Calculated properties

- rhombohedral GeSb$_{2}$Se$_{2}$Te$_{2}$ (space group No. 160), substitutional Mn on the Sb site (next to 6 Se), 1 in 8: rev-vdW-DF2 (remark: doubtful: the moment doesn't fit the electron count, so bands are partly filled on this k-mesh) net magnetic moment of the simulation cell (spin only) 4.588 μ_B, maximum local spin moment 4.082 μ_B
- rhombohedral Ti$_{4}$CN$_{3}$ (space group No. 166), substitutional Cl on the C site, 1 in 4: DFT (r2SCAN) lattice parameter a 3.047 angstrom, c 29.84 angstrom, average bond length at the dopant site (6 nearest neighbors) 2.376 angstrom, relative change in volume per atom 3.256 %
- Ag2InGaSe4 (space group C2), neutral Ga vacancy, under +2.4% of biaxial strain in the (110) plane, 32-atom cell, from the pure elements: DFT (PBEsol) energy of formation 3.44 eV
- hcp Li, Mg on a lattice site, 1 in 48: DFT (PBEsol) lattice parameter a 3.073 angstrom, c 4.988 angstrom, average bond length at the dopant site (12 nearest neighbors) 3.061 angstrom, relative change in volume per atom -0.063 %
- monoclinic Cs$_{2}$H$_{4}$AsPO$_{8}$ (space group No. 6): DFT (PBE) ΔE$_{f}$ -1.61 eV atom⁻¹
- CdO (space group F-43m), (110) surface, 7.1 Å film: MACE-MPA-0 (machine-learned potential) surface energy 0.71 J/m2; vs lab value: CdO (Fm-3m): mean surface energy = 0.5 J/m² (rough surface enthalpy from heat of dissolution of powder, heat of solution calorimetry)
- hexagonal MgAl$_{3}$B$_{8}$ (space group No. 191): DFT (PBE) lattice parameter a 3.026 angstrom, c 13.30 angstrom
- orthorhombic ordered CdBr$_{1.5}$Cl$_{0.5}$ (space group No. 42): SevenNet-l3i5+D3(BJ) (machine-learned potential) highest zone-center phonon frequency of the computed cell 234.1 cm⁻¹, ΔH$_{mix}$ relative to CdCl$_{2}$ (P$\bar{4}$m2) and CdBr$_{2}$ (P$\bar{4}$m2) 1.822 meV per atom
- monoclinic ordered CdS$_{0.2}$Te$_{0.8}$ (space group No. 8), neutral S self-interstitial, 30-atom cell, from the pure elements: DFT (PBE) energy of formation 0.54 eV
- HgZn3S4 (space group P-4m2), under +1.2% of biaxial strain in the (001) plane (on the ordered crystal's own axes): DFT (PBEsol) lattice parameter a 3.903 angstrom, c 10.91 angstrom
- Cs₂PdI₂Br₄ (space group I4/mmm): rev-vdW-DF2 ΔE$_{f}$ -1.30 eV atom⁻¹
- tetragonal ordered ZnS$_{0.5}$Se$_{0.5}$ (space group No. 115), neutral S vacancy, under -1% of biaxial strain in the (001) plane, 32-atom cell, from the pure elements: DFT (PBE) energy of formation 3.53 eV